1. BaTiO3 (Amm2), inner-shell 2p3/2 electrons of Ti atoms: HSE06 core-electron binding energy (CEBE) measured from the VB top 455.36 eV